Computed values

We ran r2SCAN on YMg2Rh3 (P-3m1) and found that its formation energy is -0.6 eV/atom.
When La3Rh2Pt7 (R-3m) is calculated with r2SCAN, the formation energy is -0.9 eV/atom.
When GdOsRhSi2 (I-4m2) is calculated with r2SCAN, the formation energy is -1.0 eV/atom.
We ran r2SCAN on BaMgAl2Si (Imm2) and found that its formation energy is -0.3 eV/atom.
When Sc4PtGaO (Cmcm) is calculated with r2SCAN, the formation energy is -1.5 eV/atom.
We ran r2SCAN on ordered Mg0.875Zn0.125 (I4/mmm) and found that its formation energy is 0.0 eV/atom.
We ran r2SCAN on NaCeClF4 (C2/m) and found that its formation energy is -3.4 eV/atom.
We ran r2SCAN on SrPb3 (Pm-3m) and found that its formation energy is -0.4 eV/atom.
We ran r2SCAN on Ca2Ni6P3 (P-62m) and found that its formation energy is -0.7 eV/atom.
We ran r2SCAN+rVV10 on Rb5V2S6 (C2/c) and found that its formation energy is -1.4 eV/atom.
When Sc2ZrO (Cmmm) is calculated with r2SCAN, the formation energy is -1.5 eV/atom.
When K4Si23 (Pm-3n) is calculated with r2SCAN, the formation energy is 0.0 eV/atom.
In experiments on GaPO4 (trigonal, P3121), the formation enthalpy is -1413 kJ/mol. We ran r2SCAN on gallium orthophosphate (R-3) and found that its formation energy is -2.3 eV/atom.
When BaAg2ZnF8 (P-1) is calculated with r2SCAN, the formation energy is -2.3 eV/atom.
When YAlGe (P-6m2) is calculated with r2SCAN, the formation energy is -0.7 eV/atom.
We ran r2SCAN on Na4VO4(OH) (Pnma) and found that its formation energy is -2.1 eV/atom.
We ran r2SCAN on Ca13Nb3Si8O36 (P1) and found that its formation energy is -3.2 eV/atom.
When Mg8GaSn2 (C2/m) is calculated with r2SCAN, the formation energy is -0.1 eV/atom.
When Rb2MnGeTe4 (I-42m) is calculated with r2SCAN+rVV10, the formation energy is -0.7 eV/atom.
We ran r2SCAN on CaIrZnGa (C2/m) and found that its formation energy is -0.5 eV/atom.
When K2Hg2(SO3)Cl4 (P21/m) is calculated with r2SCAN, the formation energy is -1.4 eV/atom.
When ScMnRu (Imma) is calculated with r2SCAN, the formation energy is -0.4 eV/atom.
We ran r2SCAN+rVV10 on La4PtAsS2 (P2/m) and found that its formation energy is -1.9 eV/atom.
When Ba2Mg6Sn3 (P-62m) is calculated with r2SCAN, the formation energy is -0.4 eV/atom.